r2SCAN meta-GGA predicts that PdSb3Sr3 (C2/m, No. 12) (no spin) has a cell volume per atom of 31.0 Å^3/atom.
r2SCAN meta-GGA gives Ba3Sb2P4 (P21) a cell volume per atom of 31.0 Å^3/atom.
r2SCAN meta-GGA predicts that Be3MnNi6Si2 (P4/mmm, No. 123) has a cell volume per atom of 10.0 Å^3/atom.
r2SCAN+rVV10 gives SiSn2Te6 (P63/mcm, No. 193) a cell volume per atom of 34.6 Å^3/atom.
r2SCAN meta-GGA gives Ge3Hf (P-3m1, No. 164) a cell volume per atom of 19.4 Å^3/atom.
r2SCAN meta-GGA gives Li2Sc3P3S (R3m) a cell volume per atom of 17.6 Å^3/atom.
r2SCAN+rVV10 predicts that Mg2MoSe6Sn (P21/m, No. 11) has a cell volume per atom of 22.6 Å^3/atom.
r2SCAN meta-GGA gives AgIn2Y2 (P63/mmc, No. 194) a cell volume per atom of 26.2 Å^3/atom.
r2SCAN+U predicts that YMnInO5 (Cm) has a cell volume per atom of 11.9 Å^3/atom.
r2SCAN meta-GGA predicts that CuFeMnRuTi2 (P4/mmm, No. 123) has a cell volume per atom of 13.8 Å^3/atom.
HSE06 hybrid DFT predicts that O10W2Zr3 (P21/c, No. 14) has a cell volume per atom of 12.0 Å^3/atom.
r2SCAN meta-GGA predicts that BeSe2Zn (Pna21, No. 33) has a cell volume per atom of 19.8 Å^3/atom.
HSE06+D3 gives Mn2GeSe5 (P-1) a cell volume per atom of 22.0 Å^3/atom.
r2SCAN meta-GGA gives Mg5Ga2O8 (P-3m1) (no spin) a cell volume per atom of 9.8 Å^3/atom.
r2SCAN+rVV10 predicts that AgBr3Hg (Pmn21, No. 31) has a cell volume per atom of 28.1 Å^3/atom.
r2SCAN+rVV10 gives Zr2AlSb2 (P21) a cell volume per atom of 21.6 Å^3/atom.
r2SCAN+rVV10 gives Br32Cd17 (R-3m, No. 166) a cell volume per atom of 28.8 Å^3/atom.
r2SCAN+U predicts that Li11Cr3Ti4O18 (C2/m) has a cell volume per atom of 8.8 Å^3/atom.
r2SCAN+rVV10 predicts that As3Mn7 (C2, No. 5) has a cell volume per atom of 16.4 Å^3/atom.
r2SCAN meta-GGA gives FrPtSb2Tl (Cmcm, No. 63) a cell volume per atom of 37.6 Å^3/atom.
r2SCAN meta-GGA gives FNb (C2/m, No. 12) a cell volume per atom of 17.0 Å^3/atom.
DFT (PBEsol) predicts that NbO4Ru (I41md, No. 109) has a cell volume per atom of 11.0 Å^3/atom.
r2SCAN meta-GGA gives As4ScSr3Y (Pnma, No. 62) a cell volume per atom of 29.6 Å^3/atom.
r2SCAN+rVV10 predicts that GeIn2PtS5 (P21/m, No. 11) (no spin) has a cell volume per atom of 21.1 Å^3/atom.